PET-OMat-S (machine-learned potential) gives Nb4Zn3Al6Si3 (#25) a lowest q = 0 optical phonon frequency ν_opt (minus sign if imaginary) of 98.37 cm^-1.

PET-OMat-S (machine-learned potential) predicts that ordered AlP0.5As0.25Sb0.25 (#38) has a lowest q = 0 optical phonon frequency ν_opt (minus sign if imaginary) of 52.78 cm^-1.

DFT (PBEsol) gives Li2HgSn (#216) a lowest q = 0 optical phonon frequency ν_opt (minus sign if imaginary) of 108.6 cm^-1.

SevenNet-l3i5 (machine-learned potential) predicts that Sc5InN6 (#12) has a lowest q = 0 optical phonon frequency ν_opt (minus sign if imaginary) of 123.3 cm^-1.

DFT (PBE) gives ordered Mg0.25Zn0.75S (#156) (remark: doubtful) a lowest q = 0 optical phonon frequency ν_opt (minus sign if imaginary) of 41.99 cm^-1.

DFT (PBEsol) gives bismuth antimonate (#65) a lowest q = 0 optical phonon frequency ν_opt (minus sign if imaginary) of 63.55 cm^-1.

MACE-MPA-0 (machine-learned potential) predicts that Mo3TiN4 (#166) has a lowest q = 0 optical phonon frequency ν_opt (minus sign if imaginary) of -99.78 cm^-1.

MACE-MPA-0+D3(BJ) (machine-learned potential) gives YScAlN3 (Imm2) a lowest q = 0 optical phonon frequency ν_opt (minus sign if imaginary) of -232.8 cm^-1.

SevenNet-0 (machine-learned potential) predicts that AuAgIn (#194) has a lowest q = 0 optical phonon frequency ν_opt (minus sign if imaginary) of -31.83 cm^-1.

DFT (PBE) predicts that hcp Mn (P63/mmc) (remark: doubtful) has a lowest q = 0 optical phonon frequency ν_opt (minus sign if imaginary) of 108.2 cm^-1.

EAM (force field) predicts that L10 AuAg (#123) ((100) in-plane biaxial strain of +0.5%) has a lowest q = 0 optical phonon frequency ν_opt (minus sign if imaginary) of 95.88 cm^-1.

PET-OMAD-S (machine-learned potential) predicts that HgInGaTe4 (I-4) (+2.25% biaxial strain in the (001) plane) has a lowest q = 0 optical phonon frequency ν_opt (minus sign if imaginary) of 38.58 cm^-1.